Calculated properties

At the DFT (r2SCAN) level, Tb3Ga2 (I4/mcm) shows an atomic volume of 25 Å³/atom.